Simulation summary

amorphous InGaZnO4, O atom (bonded to 2 In and 1 Ga; 3.87 Å from the defect) at an O vacancy holding two H (charge +2; as one H on metal and a hydroxyl; the missing O was bonded to 2 In, 1 Ga and 1 Zn; nearest metals Ga at 2.0 Å, In at 2.2 Å, Zn at 2.5 Å, In at 2.5 Å and Zn at 3.2 Å) by r2SCAN (remark: such values missed their lab check; a learned potential made the glass) -> C_Q (e²qQ/h) of ¹⁷O 4.53 MHz, EFG asymmetry parameter η 0.42
amorphous Ga2O3, O atom (bonded to 4 Ga; to 3 Ga without the defect; 2.65 Å from the defect) at interstitial H (charge -1; as a hydroxyl; nearest metals Ga at 2.4 Å, Ga at 2.4 Å, Ga at 2.8 Å, Ga at 3.2 Å and Ga at 3.4 Å) by LAK on r2SCAN geometries (remark: such values missed their lab check; a learned potential made the glass; metals trap two of the electrons, and in HSE06 such forms are almost never as stable as charge +1; includes a lasting rearrangement of the glass) -> C_Q (e²qQ/h) of ¹⁷O 3.61 MHz